Task: estimate the transition-state theory on optB88-vdW//r2SCAN+rVV10 (no better than guessing on published processes) result for the initial uptake of Mo(C6H6)2 with no inhibitor on bare W(110) vs. amorphous Si₃N₄, NH₂ and NH densities 4.3 and 4.3 nm⁻² (precursor at 10 Pa) (remark: r2SCAN+rVV10 missed its lab check on sticking probabilities; first steps on ideal surfaces, not a film's selectivity; one patch of a glass that a learned potential made; the limits are for a further step that takes 1 s or no time; the slab has a lower form; this approach missed its lab check on selectivity; uptake on Si3N4 may be too low; uptake on W(110) may be too high).
Answer: lower estimate of log10 of the relative uptake rate, W(110) vs. Si₃N₄, at T = 150 °C 15.0, lower estimate of log10 of the relative uptake rate, W(110) vs. Si₃N₄, at T = 250 °C 13.1, lower estimate of log10 of the relative uptake rate, W(110) vs. Si₃N₄, at T = 350 °C 11.8, upper bound of log_10(r_W(110)/r_Si₃N₄), r = uptake rate, at 150 °C 17.5, upper bound of log_10(r_W(110)/r_Si₃N₄), r = uptake rate, at 250 °C 15.0 and upper bound of log_10(r_W(110)/r_Si₃N₄), r = uptake rate, at 350 °C 13.3

Task: estimate the HSE06-D3(BJ)//r2SCAN+rVV10 result for the reaction Zr* + CO(g) → Zr(CO)* at a top Zr atom (originally bonded to 6 F) on β-phase ZrF₄(1̄11) (1.80 nm² cell) (remark: not checked against measurements).
Answer: ΔE_rxn for the ligand-uptake step -0.20 eV

Task: estimate the HSE06//r2SCAN+rVV10 result for AlN(10-10), with one NH2 on each top Al and one H on each top N, after replacing 6.5 NH2 per nm² by Cl (0.93 nm² cell).
Answer: E_vac(modified) − E_vac(unmodified), each relative to the potential deep in the slab 2.49 eV

Task: estimate the r2SCAN+rVV10 on rescaled rev-vdW-DF2 geometries result for In in place of one Rh atom in the top plane of the Rh(110) surface (remark: the same calculation in rev-vdW-DF2 missed its lab check on pure metals).
Answer: substitutional impurity formation energy (μ_In set by gaseous InH₃ minus 3/2 H₂, μ_Rh by bulk solid Rh) -4.18 eV and segregation energy ΔE_seg referenced to a like site 5.2 Å beneath the surface (negative values favour this site) -1.73 eV

Q: What does r2SCAN with semicore states give for a Zn atom (bonded to 4 O at 1.95 to 2.01 Å) in underdense amorphous InGaZnO₄ of density 5.53 g/cm³ (defect-free, quenched sample 6) (remark: such values missed their lab check; a learned potential made the glass)?
A: The ⁶⁷Zn NQCC (C_Q) is 15.8 MHz.

Q: What does HSE06 on r2SCAN geometries give for an O atom (bonded to 2 In, 1 Ga and 1 Zn at 1.91 to 2.29 Å) in non-crystalline In–Ga–Zn oxide with [In]:[Ga]:[Zn] = 1:2:1 (defect-free, quenched sample 3) (remark: such values missed their lab check; a learned potential made the glass)?
A: The NQCC C_Q for ¹⁷O is -3.96 MHz.

Task: estimate the r2SCAN result for B at an interstitial site (Bᵢ) in monoclinic HfO₂ (net spin 0 μB at charge +3 and 1 μB at charge +2, in a metastable form at charge +2) (remark: one charge is never the lowest (negative U); this method missed its lab check).
Answer: charge-state transition level (3+/2+) referenced to the VBM 4.17 eV and charge-state transition level (3+/2+) under the CBM 0.41 eV

Q: What does ωB97M-V//ωB97X-D3(BJ) give for the gas-phase dissociation Ir(CO)(CNMe)⁺ → Ir(CNMe) + CO⁺ (CNMe: methyl isocyanide) (remark: not checked against measurements; a ground state's spin is unsure; the ion may have a lower form)?
A: The E_diss at 0 K is 8.94 eV.

Task: estimate the scalar-relativistic r2SCAN result for an isolated neutral N–Si atom pair (lowest electronic state found, positive if the Si end is positive).
Answer: dipole moment μ at an interatomic distance of 0.9 Å 0.73 D, dipole moment μ at an interatomic distance of 1 Å 0.93 D, dipole moment μ at an interatomic distance of 1.1 Å 1.24 D, dipole moment μ at an interatomic distance of 1.2 Å 1.60 D, dipole moment μ at an interatomic distance of 1.3 Å 1.95 D and dipole moment μ at an interatomic distance of 1.4 Å 2.26 D

Q: What does r2SCAN + a Boltzmann-Landauer line model give for a polycrystalline C11b MoSi2 interconnect line with a 0.5 nm nonconducting liner (trench twice as deep as wide, 295 K, diffuse walls, grains as long as the conductor is wide) (remark: not checked against measurements; some of the line model's inputs missed their lab checks; the comparison may favor copper; the grain boundaries' resistance may depend on the cell; the grain boundaries' resistance may not be converged)?
A: The R/R_Cu for a Cu reference with 2 nm liner at 10 nm trench width is 21.3, the R/R_Cu for a Cu reference with 2 nm liner at 20 nm trench width is 28.7 and the R/R_Cu for a Cu reference with 2 nm liner at 50 nm trench width is 26.4.

Task: estimate the transition-state theory on optB88-vdW//r2SCAN+rVV10 result for the reaction [C2H5O]* + Hf(NEtMe)4 → NEtMe* + [C2H5O]Hf(NEtMe)3 (Hf(NEtMe)4 = tetrakis(ethylmethylamido)hafnium) at a full inhibitor layer of ethanol (bound by EtOH → C2H5O* + ½ H2; 4.7 per nm²) on bare Cu(111) (1.48 nm² cell, gas at 10 Pa) (remark: not checked against measurements; from a constrained structure, not a true saddle; with estimated vibrations).
Answer: Arrhenius parameter Ea for the rate constant from the adsorbed state at 250 °C 0.80 eV, log k (base 10, k in s⁻¹) for the surface reaction from the adsorbed state at 250 °C 4.7 and log10 of the reactive sticking coefficient at 250 °C -8.4

Task: estimate the RPBE//rev-vdW-DF2 result for the reaction Ti(CH3)Cl3* + Si* → Ti(CH3)Cl2* + SiCl* on Si-terminated C49-TiSi2(021) (axes a < c < b) (remark: this method puts whole depositions too far uphill; the surface itself rearranges).
Answer: ΔE of reaction with adsorbates at infinite separation -0.52 eV

Task: estimate the binary-encounter-Bethe (BEB) theory on Hartree-Fock orbitals with an ωB97M-V threshold result for gaseous BaBr (name: barium monobromide) (remark: not checked against measurements; too low, as an outer core shell is left out).
Answer: total electron ionization cross section at 8 eV 3.18 Å², total electron ionization cross section at 10 eV 4.31 Å², total electron ionization cross section at 12 eV 5.94 Å², total electron ionization cross section at 15 eV 7.90 Å², total electron ionization cross section at 20 eV 9.81 Å² and total electron ionization cross section at 30 eV 11.2 Å²

Q: What does r2SCAN give for S substituting for Mo at the metastable form of the coincidence interface of tetragonal MoSi2(110) with O-terminated α-quartz SiO2(0001) (one solute atom per 1.59 nm², matched at 9:7 surface cells, rotated by 19°, SiO2 strained by 4.4% and 4%) (remark: not checked against measurements; an idealized interface, with no sites tried inside the SiO2; the partner has distorted; the clean interface may be only metastable; the host has moments that may be an artifact; the conductor would break within itself first; the fracture surfaces are metastable; the bare oxygen-rich face may have a lower form)?
A: The EFS^seg, bulk MoSi₂ substitutional site to MoSi₂ fracture surface (negative if bound) is -6.97 eV.

Q: What does PBE0-D3(BJ)//ωB97X-D3(BJ) give for gaseous IrCp(N2) (name: (cyclopentadienyl)(dinitrogen)iridium) (remark: the singlet is spin-contaminated, so the true gap is probably about twice this)?
A: The relative electronic energy of the singlet (triplet = 0) is 0.17 eV.

Task: estimate the r2SCAN+rVV10 on rescaled PBEsol geometries result for cubic Pb(223) (Fm3̄m) (unreconstructed, vicinal to (111)) (remark: not checked against measurements).
Answer: γ_surf 0.50 J m-2
Experiment gives Pb (Fm-3m) a mean surface energy of 0.56 J/m² (generally measured just below melting point).